Within r2SCAN+rVV10, orthorhombic As$_3$Rb$_2$ (Fmmm) is found to have a formation enthalpy of -0.54 eV/atom. CsNa5Hg3 (Cmcm) was studied in DFT (r2SCAN), where its formation enthalpy equals -0.15 eV/atom.